Formula, Space group, System, Theory, Volume [Å³/atom]
CdSSe (50% Se), "P6_3mc, No. 186", chemically disordered alloy, r2SCAN+rVV10, 27
La2Cu0.75Pd0.25O4, "I4/mmm, No. 139", chemically disordered alloy, DFT (r2SCAN), 14